Calculated properties

With rev-vdW-DF2, we obtain for Al(CH3)Cl2 on Cu(111) a shortest bond from adsorbate Al to surface Cu of 2.50 Å, a shortest bond from adsorbate Cl to surface Cu of 2.50 Å, a Al-C bond length within the adsorbate of 1.96 Å, a C-H bond length within the adsorbate of 1.10 Å and a Al-Cl bond length within the adsorbate of 2.24 Å.
With rev-vdW-DF2, we obtain for AlH3I* on Al-terminated θ-CuAl2(001) a shortest bond from adsorbate Al to surface Cu of 2.50 Å, a shortest bond from adsorbate Al to surface Al of 2.74 Å, a shortest bond from adsorbate H to surface Al of 1.75 Å, a shortest bond from adsorbate I to surface Al of 2.98 Å, a longest Al-H bond length within the adsorbate of 1.78 Å and a Al-I bond length within the adsorbate of 2.67 Å.